Calculated properties

initially clean GaAs(110) after adsorption of 3.0 Cl atoms per nm², removal of one surface atom as GaCl3(g), 1.35 nm² cell
functional: RPBE//r²SCAN+rVV10
remark: not checked against measurements; a rebuilt layer, which a real surface needn't reach; an upper bound
removal energy at the easiest site found, with any ligands taken from the surface: 2.80 eV

second intermediate in the aqueous cleavage of the Si-O bond of SiF3-OGa(OH)2(H2O) (a cluster model of a silicate of Ga) by acid hydrolysis with H3O⁺, 3 further explicit waters, etchant at 1 mol/L, associative path; at this point: adduct
functional: B3LYP-D4/C-PCM
Si–O distance to the leaving group: 1.622 Å

bare Au(111) substrate, ordered monolayer of the carboxylic acid C7HF5O2 (R-COOH → RCOO* + ½ H2, R = pentafluorophenyl), 3.43 molecules per nm², 2 per cell
functional: rev-vdW-DF2
remark: not checked against measurements; without the herringbone reconstruction
average reaction energy per adsorbate (uncoated surface and gas as reference, negative = favourable): -0.14 eV
energy change per unit area on reaction of the gas with the uncoated surface (negative if energy is released): -0.5 eV/nm²
work function of the bare surface: 5.49 eV

Na adatom on Ir(100)
functional: RPBE
remark: the same calculation in r2SCAN+rVV10 missed its lab check on metal adatoms
adatom adsorption energy, E_ads = E(slab+atom) − E(slab) − E(atom): -2.645 eV

the reaction Mo(CH2CHCHCH2)3* + O* → Mo(CH2CHCHCH2)2(CH2CHCCH2)* + OH* on Mo(110) precovered with 9.1 O per nm², 1.75 nm² cell
functional: optB88-vdW//rev-vdW-DF2
remark: the same calculation in rev-vdW-DF2 missed its lab check on clean surfaces' barriers
ΔE‡ from the separately adsorbed reactants: 1.36 eV

a-InGaZnO (In:Ga:Zn = 1:1:4), Zn atom (bonded to 3 O; to 4 O without the defect; 2.24 Å from the defect) at an O vacancy (charge 0; the missing O was bonded to 1 Ga and 2 Zn; nearest metals Ga at 1.5 Å, Zn at 1.7 Å, Zn at 2.2 Å, Zn at 3.1 Å and Zn at 3.2 Å)
functional: HSE06 on r²SCAN geometries
remark: such values missed their lab check; a learned potential made the glass
QCC C_Q for Zn-67: 40.5 MHz

elementary step AlH(CH3)2* + * → Al(CH3)2* + H* on NiAl(100) with Al termination
functional: r²SCAN+rVV10//rev-vdW-DF2
remark: this method puts whole depositions too far uphill
reaction energy with each species adsorbed separately: -0.07 eV

gaseous ZnCl2(AsH3), name: (arsine)dichlorozinc
functional: binary-encounter-Bethe (BEB) theory on G0W0 levels//ωB97X-D3(BJ)
remark: not checked against measurements
electron energy at which the ionization cross section peaks: 70 eV

single Ti adatom at a densely packed step edge of Ta(110)
functional: transition-state theory on PBEsol
remark: the same calculation in r2SCAN+rVV10 missed its lab check on barriers; functionals disagree on its spin
jump rate per path parallel to the step at its foot, 25 °C: 5.3e+06 s⁻¹
jump rate per path parallel to the step at its foot, 100 °C: 7.7e+07 s⁻¹
jump rate per path parallel to the step at its foot, 250 °C: 1.6e+09 s⁻¹
jump rate per path parallel to the step at its foot, 400 °C: 8.6e+09 s⁻¹

(0001) face of beta-Si3N4 bearing 6.0 OH and 6.0 NH species per square nanometre, Al atom (bonded to 3 C, and to O of the surface) of intact adsorbed AlMe3, coverage 0.67 per nm²
functional: r²SCAN ΔSCF on r²SCAN+rVV10 geometries
remark: its lab check passed, but had no case like this; the surface is metastable, as it has a lower form; its calibration, in a metal, may not carry over
Al 2p3/2 BE (vs. E_vac of the adsorbate-free surface, one-point calibration to experiment): 77.89 eV

cubic diamond (carbon), Au(C) center, charge +1, spin 1, about C3v symmetry, nucleus: C with 4 C at 1.54 to 1.57 Å, 2.95 Å from the atom with the most spin, mean of 3 alike
functional: PBEsol on HSE06 geometries
isotropic HFCC for ¹³C: 5.89 MHz
¹³C anisotropic hyperfine parameter b (A∥ = a + 2b): -0.53 MHz
atomic spin population (Voronoi partitioning): 0.017 electrons

hexagonal dipalladium silicide (Pd2Si) in P-62m, No. 189, (10-10) surface, Fe2P-type structure, 16.8 Å slab, relaxed in the 1×1 cell, cut between atomic planes 1.49 Å apart, with Pd and Si outermost on one side and Pd on the other, on the side cut with Pd and Si outermost, for the Pd atom 1.55 Å below the outermost atom
functional: r²SCAN
remark: may depend on the slab's thickness; the slab may have begun to change phase, so it may depend on the thickness
vertical shift from the bulk lattice site (positive towards the vacuum): -0.02 Å
magnitude of the lateral shift from the unrelaxed bulk position: 0.04 Å
Bader charge: -0.62 e
closest Pd-Si contact: 2.38 Å

an O vacancy near the interface of HfO2/SiO2 on Si(110), 1.2 Å into the amorphous SiO2 from interface 1, the upper (110) face of Si against SiO2, at a site bonded to 2 Si
functional: r²SCAN
remark: one site in one model; one charge is only metastable; the defect moves or rebonds away from this site; the same calculation in HSE06 missed its lab check
ε(+2/0) − E_VBM, Si: -0.69 eV
ε(0/-1) − E_VBM, Si: 1.21 eV

amorphous In-Zn mixed oxide with a molar In-to-Zn ratio of 5:1, O atom (bonded to 3 In and 1 Zn at 2.05 to 2.28 Å), defect-free, quenched sample 6
functional: LAK on r²SCAN geometries
remark: such values missed their lab check; a learned potential made the glass
¹⁷O quadrupolar coupling constant C_Q: 2.37 MHz

[Pb(C6H4O2)(OH)]- in aqueous media, trigonal pyramidal, singlet, ligand bound by 2 phenolic O; ligand, in any protonation state: catecholate
functional: B3LYP-D4/C-PCM with 12 explicit outer waters
average lead–phenolic O bond length: 2.336 Å
mean Pb–OH bond distance: 2.294 Å
total number of HBs donated to the outer solvating waters: 1
count of accepted hydrogen bonds from outer-sphere water: 6

an extra Co atom in amorphous GeO2, Fermi level at mid-gap
functional: r²SCAN
remark: not checked against measurements; a learned potential made the glass
energetically favored charge state: 2 e

the reaction N2O* → N2* + O* on Ru(0001) precovered with 2.5 acac per nm², 1.59 nm² cell, acac: acetylacetonate
functional: rev-vdW-DF2
remark: not checked against measurements
reaction energy with each species adsorbed separately: -2.64 eV

Sn atom occupying an Pd site in amorphous Pd80Si20, mean over sites
functional: RPBE on r²SCAN geometries
remark: the same calculation in r2SCAN missed its lab check; a learned potential made the glass; some hops differ from the host atom's; sites were chosen for an easy hop of the host's atom
E_a(vacancy hop) − E_a(Pd self-hop), from barrier difference minus vacancy binding: -0.45 eV

tetragonal strontium titanium trioxide in I4/mcm, No. 140, Zn(Ti) center, charge -1, spin 1/2, about C1 symmetry
functional: r²SCAN on HSE06 geometries
remark: this charge is never the stable one; some of the distortion may be the host's own
N↑ − N↓ summed over all O atoms: 1.02 electrons
N↑ − N↓ summed over all Sr atoms: -0.01 electrons
N↑ − N↓ summed over all Ti atoms: -0.04 electrons
N↑ − N↓ summed over all Zn atoms: 0.03 electrons

2H-aluminium nitride, (Ge(Al)–Si(Al)) defect complex, charge +1, spin 1/2, about Cs symmetry, nucleus: Ge with 4 N at 1.93 to 2.24 Å, part of the defect and with the most spin
functional: r²SCAN on HSE06 geometries
remark: this charge is never the stable one
⁷³Ge quadrupolar coupling constant: 18.2 MHz
atomic spin population (Voronoi partitioning): 0.314 electrons

hcp titanium, vacancy-mediated Mn diffusion on the Ti sublattice, path: the lowest for long-range travel within one plane
functional: PBEsol
remark: a rival form or path lies close; it may have changed its form; this method missed its lab check
migration barrier E_m (ε_biaxial = +2%, (001) plane): 0.512 eV

alpha-quartz silicon(IV) oxide, (Al(Si)–Na(i)) defect complex, charge -1, spin 1/2, about C1 symmetry, nucleus: O with 2 Si at 1.59 to 1.73 Å and 1 Na at 2.43 Å, 1.73 Å from the atom with the most spin
functional: HSE06
remark: this charge is never the stable one
integrated p spin density inside the atomic PAW sphere: 0.010 electrons

bare monoclinic HfO2(001), etch step Br2(g) → Br (on 1 Hf and 1 O) + Br (on 2 Hf), with the surface's Hf-O formed, and Hf-O parted (Br2 breaking its Br-Br bond), 1.06 nm² cell
functional: RPBE//r²SCAN+rVV10
remark: not checked against measurements; a higher saddle may lie on the way; the saddle covers only a later part of the step; the saddle covers only part of the step; the surface is metastable, as it has a lower form
backward reaction barrier: 0.20 eV

amorphous Ga-Zn mixed oxide with a molar Ga-to-Zn ratio of 1:2, O atom (bonded to 1 Ga and 3 Zn; to 1 Ga and 2 Zn without the defect; 3.01 Å from the defect) at interstitial H (charge -1; as a hydroxyl; nearest metals Zn at 2.4 Å, Zn at 2.4 Å, Zn at 2.7 Å, Zn at 2.9 Å and Ga at 3.3 Å)
functional: LAK on r²SCAN geometries
remark: such values missed their lab check; a learned potential made the glass; metals trap two of the electrons, and in HSE06 such forms are almost never as stable as charge +1; includes a lasting rearrangement of the glass
¹⁷O quadrupolar coupling constant C_Q: 3.00 MHz

the gas-phase ligand exchange AlH2F + BH3 → AlH3 + BH2F
functional: collision-limit rate theory on r²SCAN-D4//ωB97X-D3(BJ)
remark: not checked against measurements; no saddle was found, and the real rate may be far lower; the pair may be trapped as a complex
log10 of an upper limit on the rate constant (cm³ molecule⁻¹ s⁻¹) at 100 °C in the high-pressure limit: -14.7
log10 of an upper limit on the rate constant (cm³ molecule⁻¹ s⁻¹) at 200 °C in the high-pressure limit: -13.5
log10 of an upper limit on the rate constant (cm³ molecule⁻¹ s⁻¹) at 300 °C in the high-pressure limit: -12.7
log10 of an upper limit on the rate constant (cm³ molecule⁻¹ s⁻¹) at 400 °C in the high-pressure limit: -12.2

gas-phase ligand exchange Ru(acac)2(CO)2 + Al(CH3)2Cl → Ru(acac)Cl(CO)2 + Al(acac)(CH3)2, acac: acetylacetonate
functional: ωB97X-D3(BJ)
length of the first reactant's ruthenium–oxygen bond undergoing reaction: 2.05 Å
Ru–O Mayer bond order in the first reactant (reacting bond): 0.96
Hirshfeld atomic charge on ruthenium in reactant 1: 0.45 e
Al–Cl bond length (reacting bond, second reactant): 2.11 Å
Al-Cl Mayer BO (reacting bond, reactant 2): 1.14
Hirshfeld charge of the aluminum atom in the second reactant: 0.58 e

orthorhombic rhodium monosilicide (RhSi) in Pnma, No. 62, Ar(i) center, Ar takes a site of Si and pushes that atom out, under 1 bar of Ar, if no compound forms
functional: r²SCAN
remark: not checked against measurements; the small cell strains the interstitial, raising its energy
base-10 logarithm of the solid solubility of argon at 100 °C in atoms per matrix atom: -131.8
base-10 logarithm of the solid solubility of argon at 400 °C in atoms per matrix atom: -76.2
base-10 logarithm of the solid solubility of argon at 800 °C in atoms per matrix atom: -50.4

(111) surface of TiN with a full NH overlayer where the next nitrogen layer would lie, Ga atom (in C2H6Ga; bonded to 2 C, and to 2 N of the surface) of the adsorbed product of the step N-H* + GaMe3 → N-GaMe2* + CH4, coverage 1.08 per nm²
functional: RPBE ΔSCF on r²SCAN+rVV10 geometries
remark: its lab check passed, but had no case like this; an idealized termination; its calibration, in a metal, may not carry over; the product may have lower forms; the hole is probably overscreened in this small cell
Ga 2p3/2 binding energy (referenced to the Fermi level, calibrated to one measured line): 1116.97 eV

a-InGaZnO (In:Ga:Zn = 2:3:1), O atom (bonded to 2 Ga; 2.65 Å from the defect) at interstitial H (charge -1; as H on metal; nearest metals Ga at 1.6 Å, In at 2.0 Å, Zn at 3.0 Å, Ga at 3.1 Å and In at 3.5 Å)
functional: LAK on r²SCAN geometries
remark: such values missed their lab check; a learned potential made the glass; usually not the lowest form at this charge; includes a lasting rearrangement of the glass; the sign means little, as η is near 1
¹⁷O quadrupolar coupling constant C_Q: 4.38 MHz

1L AlS (GaSe type) on polar 1L Ga2S3 (α-In2Se3 type), 1×1 on 1×1 cells, the polar layer strained to fit, as the polar layer's dipole switches from away from GaSe-type AlS to toward it
functional: HSE06-D3(BJ) on r²SCAN+rVV10 geometries
remark: not checked against measurements
ΔE: 0.51 meV/Å^2
ESP step change (top-side vacuum minus bottom-side vacuum): 3.364 V

the gas-phase dissociation Mg(NH2)(NHtBu)⁺ → Mg(NH2) + NHtBu⁺ (rearranged)
functional: ωB97M-V//ωB97X-D3(BJ)
remark: not checked against measurements
dissociation energy at 0 K: 0.80 eV

amorphous In-Ga mixed oxide with a molar In-to-Ga ratio of 3:1, In atom (with a share of the trapped electrons; neighbours O at 2.14, 2.22, 2.24, 2.24 and 2.26 Å; nearest metal Ga at 3.15 Å; 1.98 Å from the defect) at an O vacancy (charge 0; the missing O was bonded to 3 In and 1 Ga; nearest metals Ga at 1.6 Å, In at 2.0 Å, In at 2.3 Å, In at 2.7 Å and Ga at 3.4 Å)
functional: HSE06 ΔSCF on r²SCAN geometries
remark: not checked against measurements; a learned potential made the glass; it may ionize in a larger cell
In 3d core-level binding energy shift relative to the In average in the defect-free film: -0.34 eV